DFT results

Within PBEsol, ruthenium on the cobalt site (RuCo) (4-fold site) in Co5B2P (Fmmm, #69) (1-in-20 replacement) (remark: doubtful: it relaxed to a cell whose proportions differ from the given one's by over 8%) is found to have a substitution energy of 1.13 eV.
A sheet of ZrSnS4 was studied in r2SCAN, where its lattice constant a equals 3.669 Å, its lattice constant b equals 6.447 Å and its height between the outermost atoms equals 2.904 Å.
Within PBEsol, Zr4Ru (I4/m, #87) is found to have a bulk modulus of 120 GPa.
Tantalum on the nickel site (TaNi) in spinel nickel germanate (1-in-8 replacement) was studied in r2SCAN+rVV10, where its net spin moment of the cell equals 13 μB and its largest spin moment on one atom equals 1.634 μB.
Within r2SCAN+D3(BJ), La4H8Br3Cl (Pm, #6) is found to have a formation energy of -1.39 eV per atom.
Within HSE06, neutral copper in an interstitial position (Cu_i) in In7P3As4 (Imm2, #44) (relative to the pure elements, supercell of 28 atoms) (remark: doubtful: it includes the strain energy of another functional's geometry) is found to have a formation energy of 1.71 eV.
A (010) slab of TaPd6Cu5 (Cmmm, #65) (5.9 Å thick layer) was studied in HSE06, where its work function equals 4.41 eV.
BaCaCdAsBi (Cmc21, #36) was studied in HSE06, where its calculated band gap equals 0.83 eV.
Within r2SCAN, gallium on the copper site (GaCu) (site 3 of 3) in Pt2Cu5Zn (Pbam, #55) (1-in-20 replacement) is found to have a density of states within about 0.4 eV of the Fermi level of 0.218 states/eV per atom.
Within rev-vdW-DF2, Ag4BiSb3O4S4 (I4mm) is found to have a calculated band gap of 0.31 eV.
A (010) slab of Nb3AsP2 (Fdd2, #43) (10.7 Å thick layer) was studied in r2SCAN, where its work function equals 3.88 eV.
Copper on the gallium site (CuGa) in Co3GaAl2 (P4/mmm, #123) (1-in-4 replacement) was studied in r2SCAN+rVV10 (remark: doubtful: it includes the strain energy of another functional's geometry), where its substitution energy equals 0.91 eV.
Selenium on the oxygen site (SeO) (5-fold site) in Ti4O5 (I4/m, #87) (1-in-20 replacement) was studied in GFN1-xTB (tight binding), where its density of states within about 0.4 eV of the Fermi level equals 2.061 states/eV per atom.
Within r2SCAN, RhAsTe (P21/c) is found to have a shortest distance between two atoms of 2.462 Å.
A neutral Mo-on-Zr antisite in HfZrMoN3 (P63mc) (48-atom cell, from the pure elements) was studied in PET-OMat-S (machine-learned potential), where its formation energy equals 2.61 eV.
Phosphorus on the oxygen site (PO) (3-fold site) in NaLa2C3O9F (P-6m2, #187) (1-in-27 replacement) was studied in PBEsol, where its net spin moment of the cell equals 1 μB and its largest spin moment on one atom equals 0.218 μB.
Within HSE06, a (110) slab of BaCaHgBi2 (Cmc21, #36) (9.4 Å thick layer) is found to have an ionization potential of 4.22 eV.
A neutral iron-site vacancy (VFe) (site 2 of 3) in Ti4Fe3Pd (P4/mmm, #123) (32-atom host supercell) was studied in r2SCAN+rVV10 (remark: doubtful), where its density of states within about 0.4 eV of the Fermi level equals 0.729 states/eV per atom, its spin polarisation near the Fermi level equals -7.79 %, its net spin moment of the cell equals 3.641 μB and its largest spin moment on one atom equals 2.003 μB.
A (001) slab of AgGaOS (P21/c, #14) (8.7 Å thick layer) was studied in LDA, where its ionization potential equals 6.39 eV.
WTi2Si2C5 (R3m, #160) was studied in LDA, where its density of states within about 0.4 eV of the Fermi level equals 0.289 states/eV per atom.
Within HSE06@PBE, an isolated sheet of Ga4Se3S (Cm, #8) (1 layer thick) (remark: doubtful) is found to have an ionization potential of 6.41 eV.
Within PBEsol+DMFT, a (100) slab of Rh2In2Sn (P4/mbm, #127) (3.5 Å thick layer) is found to have a calculated band gap of 0.00 eV.
A neutral palladium-site vacancy (VPd) (6-fold site) in Pd7InSb2As2 (C2/m, #12) (relative to the pure elements, supercell of 48 atoms) was studied in r2SCAN+D3(BJ) (remark: doubtful: it includes the strain energy of another functional's geometry), where its formation energy equals 1.65 eV.
Within r2SCAN, the (100) surface of Fe2CoNi3 (Cmmm) (6.9 Å film) is found to have a surface energy of 2.60 J/m².